Calculated properties

* InGaS3 (space group P61), Nb substituting for In, 1 in 6: PBEsol net spin magnetisation per cell 2 μB, maximum local spin moment 1.018 μB
* monoclinic In2STe2 (space group Cm, No. 8), neutral indium vacancy, 35-atom supercell: r2SCAN+D4 net spin magnetisation per cell 1 μB, maximum local spin moment 0.285 μB
* monoclinic Fe2TiO5 (space group C2/c, No. 15), substitutional zirconium impurity at the titanium site, sublattice concentration 1/4: r²SCAN net spin magnetisation per cell 0.000 μB, maximum local spin moment 3.850 μB
* trigonal Ba3Hf2ZrO9 (space group P-3m1, No. 164), neutral barium vacancy (site 1 of 2), 45-atom supercell: HLE16 net spin magnetisation per cell 2 μB, maximum local spin moment 0.129 μB
* rhombohedral ordered Ge1.5Si1.5N4 (space group R3, No. 146), substitutional gallium impurity at the germanium site, sublattice concentration 1/6: r²SCAN net spin magnetisation per cell 0.999 μB, maximum local spin moment 0.124 μB
* CdInAlSe4 (space group I-4), Cl substituting for Se, 1 in 20: r2SCAN+D3(BJ) (remark: doubtful: the moment doesn't fit the electron count, so bands are partly filled on this k-mesh) net spin magnetisation per cell 0.750 μB, maximum local spin moment 0.204 μB
* SrRu2O6 (space group P-31m), Mn substituting for Ru, 1 in 6: PBEsol+SOC (remark: doubtful: the moment doesn't fit the electron count, so bands are partly filled on this k-mesh) net spin magnetisation per cell 2.207 μB, maximum local spin moment 2.389 μB, maximum absolute site-resolved orbital moment m_orb 0.062 μB
* beta-MgMoO4, substitutional tantalum impurity at the molybdenum site (site 2 of 2), sublattice concentration 1/4: WC net spin magnetisation per cell 1 μB, maximum local spin moment 0.362 μB